{"compound": "amorphous HfO2 with no terminating surface groups", "system": "reaction Ru(tmm)(CO)3 → RuC7H6O3* (in which its C bonds to the surface's O; Ru(tmm)(CO)3 = tricarbonyl(trimethylenemethane)ruthenium), 1.19 nm² cell, gas at 10 Pa", "method": "transition-state theory on r²SCAN+rVV10", "remark": "this method missed its lab check on sticking probabilities; one patch of a glass that a learned potential made; the adsorbed molecule has a nearly broken bond", "activation energy of the reaction from the adsorbed state, from the local Arrhenius slope at 250 °C [eV]": 0.35, "log10 of the attempt frequency for reaction from the adsorbed state in s⁻¹ at 250 °C": 12.7, "lg(k/s⁻¹) for the reaction starting from the adsorbed state, 250 °C": 9.3, "log₁₀ of the forward reaction rate per surface site (s⁻¹) at 250 °C, back reaction ignored": 4.2}
{"compound": "SiOCH model surface of methylated a-SiO2 (2.8 Si-CH3/nm², 1.4 OH/nm²)", "system": "reaction OH* + Si(OH)(OtBu)3 → C12H27O4Si* + H2O (Si(OH)(OtBu)3 = tris(tert-butoxy)(hydroxy)silane) at a full inhibitor layer of (dimethylamino)trimethylsilane (bound by SiMe3(NMe2) + H* → SiC3H9* + C2H7N; 0.7 per nm²), 1.45 nm² cell, gas at 10 Pa", "method": "transition-state theory on HSE06-D3(BJ)//r²SCAN+rVV10", "remark": "not checked against measurements; one patch of a glass that a learned potential made; the slab may have a lower form; with estimated vibrations", "activation energy of the reaction from the adsorbed state, from the local Arrhenius slope at 250 °C [eV]": 1.76, "lg(k/s⁻¹) for the reaction starting from the adsorbed state, 250 °C": -4.8, "log10(k_−1/s⁻¹) for the reverse step at 250 °C": 9.6, "lg of the reactive collision probability at the surface at 250 °C": -16.0}